zinc-blende tin monocarbide | PET-OMat-S (machine-learned potential) | Vickers hardness (empirical estimate) 13.24 GPa | longitudinal speed of sound in a polycrystal 5.969 km/s | transverse speed of sound in a polycrystal 3.640 km/s | elastic Debye temperature 471.1 K
Li2CuTeS3I (Cm), under biaxial strain of +2% in the (010) plane, other dimensions fixed | GLLB-SC | mean electron mass 0.43 m_e